According to rev-vdW-DF2, the transition state for diffusion of Si into the Al-terminated γ-TiAl(110) surface (indices of the four-atom cell, 1.5 Si atoms/nm², between its most stable site up to 2.15 Å deep and that 2.15 to 5 Å deep) (remark: the saddle leads to a state with a displaced host atom) has a Si vibrational frequency (lower of two transverse modes, frozen lattice) of 356 cm^-1 and a higher frequency of the two Si modes orthogonal to the reaction coordinate in a rigid host of 367 cm^-1.
According to rev-vdW-DF2, an adsorbed Si atom on the Cu(110) surface (1.8 Si atoms/nm², most stable site) has a smallest of the three silicon vibration frequencies in the rigid-lattice approximation of 156 cm^-1, a vibrational wavenumber of Si in the frozen host (intermediate mode of three) of 254 cm^-1 and a Si vibrational frequency (highest of three modes, frozen lattice) of 256 cm^-1.